Task: estimate the HSE06 hybrid DFT result for Cu2Ta3HS6 in P63/mcm.
Answer: computed band gap 0.5 eV

Task: estimate the HSE06 hybrid DFT result for MgB2O4 in I-4, No. 82.
Answer: computed band gap 8.6 eV

Task: estimate the r2SCAN meta-GGA result for scandium hafnium tantalum germanide (ScHf6TaGe16) in P1, No. 1.
Answer: computed band gap 0.0 eV

Task: estimate the HSE06 hybrid DFT result for intermetallic Mg2RhGa in Fm-3m, No. 225.
Answer: computed band gap 0.0 eV

Task: estimate the r²SCAN+rVV10 result for Rb3P7 in P-3.
Answer: computed band gap 2.3 eV

Q: What does r2SCAN meta-GGA give for Ni3Rh2 in Immm?
A: The computed band gap is 0.0 eV.

Task: estimate the HSE06 hybrid DFT result for Ir2(SeO3)3 in P63/m, No. 176.
Answer: computed band gap 3.2 eV

Task: estimate the HSE06 hybrid DFT result for magnesium zinc selenide (MgZn4Se5) in I-4m2, No. 119.
Answer: computed band gap 2.6 eV

Q: What does HSE06 hybrid DFT give for Mg3Ge2Te2 in P-3m1, No. 164?
A: The computed band gap is 0.2 eV.

Q: What does r²SCAN+rVV10 give for sodium radium bismuth telluride (NaRaBiTe3) in Cmcm, No. 63?
A: The computed band gap is 1.0 eV.

Task: estimate the HSE06 hybrid DFT result for rubidium lead telluride (Rb2PbTe2) in Ibam, No. 72.
Answer: computed band gap 1.9 eV

Q: What does HSE06 hybrid DFT give for potassium gallium titanium oxide (KGaTi3O8) in P2/m, No. 10?
A: The computed band gap is 4.3 eV.

Q: What does HSE06 hybrid DFT give for dysprosium tungsten oxide (Dy2W3O12) in R-3c, No. 167 (remark: 4f levels left out)?
A: The computed band gap is 6.2 eV.

Q: What does r2SCAN meta-GGA give for calcium zinc oxide (Ca4ZnO5) in I4/m, No. 87?
A: The computed band gap is 3.8 eV.

Q: What does HSE06 hybrid DFT give for pyrochlore Lu2Ge2O7?
A: The computed band gap is 5.2 eV.

Task: estimate the an optimally tuned hybrid result for alpha-Ti(HPO4)2·H2O.
Answer: computed band gap 6.5 eV

Q: What does an optimally tuned hybrid with spin-orbit coupling give for BaSrCaH4Cl2 in P4/nmm, No. 129?
A: The computed band gap is 3.8 eV.

Task: estimate the HSE06 hybrid DFT result for Be7C2N2 in Pmma, No. 51.
Answer: computed band gap 2.3 eV

Task: estimate the r2SCAN meta-GGA result for Mn2Ir3Pd2 in I4/mmm.
Answer: computed band gap 0.0 eV

Q: What does HSE06 hybrid DFT give for SO3 in I-42d, No. 122?
A: The computed band gap is 7.6 eV.

Task: estimate the r2SCAN meta-GGA result for intermetallic CoNiZn in P-3m1, No. 164.
Answer: computed band gap 0.0 eV

Task: estimate the r2SCAN meta-GGA result for Zn2GaVN4 in Pbca.
Answer: computed band gap 2.0 eV

Q: What does HSE06 hybrid DFT give for lithium tungsten copper phosphide (Li3WCu3P4) in P-43m, No. 215?
A: The computed band gap is 1.8 eV.

Q: What does HSE06 hybrid DFT give for Ru4Ge3Si in R3?
A: The computed band gap is 0.6 eV.